* BaCuMnSe3 in Cmcm: r2SCAN+SOC density of states within about 0.4 eV of the Fermi level 0.478 states/eV per atom, largest spin moment on one atom 4.171 μB, largest orbital moment on one atom, in size 0.011 μB
* ordered Zr0.25Ti0.75Zn2 in P3m1, zinc-site cadmium (CdZn) (site 1 of 4), sublattice concentration 1/24: DFT-PBEsol density of states within about 0.4 eV of the Fermi level 0.717 states/eV per atom, spin polarisation near the Fermi level -12.42 %, net spin moment of the cell 13.23 μB, largest spin moment on one atom 1.061 μB
* Cu2Al3 in P-3m1, As substituting for Al (6-fold site), 1 in 18: DFT-r2SCAN density of states within about 0.4 eV of the Fermi level 0.227 states/eV per atom
* Mg14CuAl in P-6m2, neutral Mg vacancy (next to 2 Cu and 10 Mg), 48-atom cell: DFT-r2SCAN density of states within about 0.4 eV of the Fermi level 0.329 states/eV per atom
* Ca2MnPt4Ga3 in P-4m2, neutral nitrogen interstitial (N_i), 30-atom host supercell: r2SCAN+rVV10 density of states within about 0.4 eV of the Fermi level 0.376 states/eV per atom, spin polarisation near the Fermi level 2.90 %, net spin moment of the cell 12.4 μB
* Hf3Te2 in I4/mmm: optB86b-vdW density of states within about 0.4 eV of the Fermi level 0.612 states/eV per atom
* RhCuAl2 in Fm-3m, neutral Rh vacancy, 32-atom cell: r2SCAN+SOC density of states within about 0.4 eV of the Fermi level 0.361 states/eV per atom
* Ca2Pd4AgSb3 in P-4m2, neutral antisite silver on the palladium sublattice (AgPd) (site 3 of 3), 30-atom host supercell: DFT-PBEsol density of states within about 0.4 eV of the Fermi level 0.427 states/eV per atom
* TiNb2Al9 in Fmmm, neutral oxygen interstitial (O_i), 36-atom host supercell: OFR2 density of states within about 0.4 eV of the Fermi level 0.309 states/eV per atom
* ordered Hf0.5Ti0.5ZrNiSi3 in Cm: DFT-r2SCAN density of states within about 0.4 eV of the Fermi level 0.568 states/eV per atom, energy of mixing from TiZrNiSi3 and HfZrNiSi3 in the Amm2 structure 13.50 meV/atom
* NiAs-type PdTe, tellurium-site germanium (GeTe), sublattice concentration 1/16: DFT-r2SCAN density of states within about 0.4 eV of the Fermi level 0.504 states/eV per atom
* Y2Ga6As3N5 in Amm2: DFT-PBEsol density of states within about 0.4 eV of the Fermi level 0.052 states/eV per atom
* Ni3In in Pm-3m, Bi substituting for In, 1 in 8: DFT-PBEsol density of states within about 0.4 eV of the Fermi level 1.130 states/eV per atom, spin polarisation near the Fermi level -21.44 %, net spin moment of the cell 4.232 μB, largest spin moment on one atom 0.212 μB
* HfTiSi in P31m: optB88-vdW density of states within about 0.4 eV of the Fermi level 0.684 states/eV per atom
* MoPt2Cu in P4/mmm, molybdenum-site tungsten (WMo), sublattice concentration 1/8: DFT-HSE06 density of states within about 0.4 eV of the Fermi level 0.431 states/eV per atom
* rock-salt TiC, titanium-site germanium (GeTi), sublattice concentration 1/16: r2SCAN+SOC density of states within about 0.4 eV of the Fermi level 0.149 states/eV per atom
* AgCuAl2 in P3m1, aluminum-site indium (InAl) (next to 3 Ag and 9 Al), sublattice concentration 1/18: vdW-DF3-opt2 density of states within about 0.4 eV of the Fermi level 0.305 states/eV per atom
* Th5Pb4 in P63/mcm, lead-site arsenic (AsPb) (9-fold site), sublattice concentration 1/16: DFT-HSE06 density of states within about 0.4 eV of the Fermi level 0.565 states/eV per atom
* HfNb3CN2 in C2, niobium-site antimony (SbNb) (site 3 of 3), sublattice concentration 1/15: DFT-PBEsol density of states within about 0.4 eV of the Fermi level 0.401 states/eV per atom
* MgAl11N8As4 in P3m1, distant pair: PBEsol+D3(BJ) density of states within about 0.4 eV of the Fermi level 0.083 states/eV per atom
* V4MoRh5 in P4/mmm: DFT-HSE06 density of states within about 0.4 eV of the Fermi level 0.746 states/eV per atom, shear modulus (Hill average) 106.5 GPa, Young's modulus (Hill average) 283.1 GPa, elastic constant C11 469.6 GPa, elastic constant C12 168.8 GPa, elastic constant C13 188.7 GPa
* ThSi2-type YSi2 in I41/amd: HISS density of states within about 0.4 eV of the Fermi level 0.347 states/eV per atom
* In4HgSeTe2 in P2/m, mercury-site gallium (GaHg), sublattice concentration 1/4: r2SCAN+SOC density of states within about 0.4 eV of the Fermi level 0.336 states/eV per atom
* Pt2CuAl in P4/mmm, copper-site manganese (MnCu), 25% Mn doping: DFT-HSE06 density of states within about 0.4 eV of the Fermi level 0.187 states/eV per atom, spin polarisation near the Fermi level -15.92 %, net spin moment of the cell 4.39 μB, largest spin moment on one atom 4.224 μB